Ag2PO4 [I4/mmm, tetragonal], neutral hydrogen interstitial, 28 atoms/cell
functional: mBEEF
DOS within ~0.4 eV of E_F: 0.336 states/eV per atom

CrIr3 [P63/mmc, hexagonal]
functional: PBEsol+SOC
DOS within ~0.2 eV of E_F: 0.811 states/eV per atom
largest local magnetic moment (spin contribution): 0.934 μ_B
maximum absolute local orbital moment: 0.061 μ_B

Y2NO [R-3m, rhombohedral], arsenic on the nitrogen site, on 1 of 7 sublattice sites
functional: HSE06
DOS within ~0.4 eV of E_F: 0.229 states/eV per atom

Cu2CdGeTe4 [I-42m, tetragonal], manganese on the copper site, on 1 of 8 sublattice sites
functional: r2SCAN
cell parameter a: 6.222 Å
cell parameter along the c axis: 12.09 Å
average distance from the impurity site to the 4 nearest atoms: 2.705 Å
relative change in volume per atom: 2.031 %

CuZn2P2O8 [P-1], (001) surface, 12.3 Å film
functional: r2SCAN+D3(BJ)
conduction band minimum below the vacuum level: 5.93 eV

TiRh2Sn [I4/mmm, tetragonal], neutral missing rhodium atom, 32-atom simulation cell, with respect to the elemental phases
functional: SOGGA11
remark: doubtful: it includes the strain energy of another functional's geometry
formation energy: 1.08 eV

HfAlC2 [P4/mmm, tetragonal], (110)-oriented surface, film thickness 6.8 Å
functional: r2SCAN
WF: 4.43 eV

W2Pt4Ni3 [C2/m, monoclinic]
functional: PBEsol
volume: 13.5 Å³ per atom

Y4Pd3Cu [Pmm2, orthorhombic], neutral missing yttrium atom (next to 2 Cu and 5 Pd), 32-atom simulation cell, with respect to the elemental phases
functional: r2SCAN+SOC
remark: doubtful
formation energy: 3.14 eV

In5NP4 [Cm, monoclinic], neutral missing indium atom (site 2 of 5), 30-atom simulation cell, with respect to the elemental phases
functional: PET-OMat-S+D3(BJ) (machine-learned potential)
formation energy: 3.82 eV

K3WS4 [I-43m], neutral W vacancy, 32-atom cell
functional: HSE06
remark: doubtful: the average over energy may be far from the value at the Fermi level itself, and can even change the other way
DOS within ~0.4 eV of E_F: 0.271 states/eV per atom

ZrTaW2C4 [P21/m]
functional: r2SCAN+SOC
DOS within ~0.4 eV of E_F: 0.236 states/eV per atom

Zr3ZnO [Cmcm, orthorhombic], (110)-oriented surface, film thickness 9.7 Å
functional: r2SCAN
DOS within ~0.2 eV of E_F: 0.880 states/eV per atom

PtNiCu2Al6 [P3m1, trigonal], silicon on the aluminum site (site 6 of 6), on 1 of 24 sublattice sites
functional: r2SCAN
DOS within ~0.4 eV of E_F: 0.191 states/eV per atom

Hf2ZnIn [P4/mmm, tetragonal], (110)-oriented surface, film thickness 10.7 Å
functional: LDA
WF: 4.23 eV

In4Se3S [Pm, monoclinic]
functional: LDA
directionally averaged hole effective mass (harmonic mean): 0.129 m_0